Calculations on V_O near the interface of orthorhombic Hf0.5Zr0.5O2 with its (100) face on amorphous SiO2 (2-coordinated site (all Si) in amorphous SiO2, 4.6 Å away from interface 2) with TASK (remark: one site in one model; not converged with the cell's size; the same calculation in HSE06 missed its lab check) yield a CTL (+2/0) relative to the o-Hf0.5Zr0.5O2 VBM of 1.49 eV.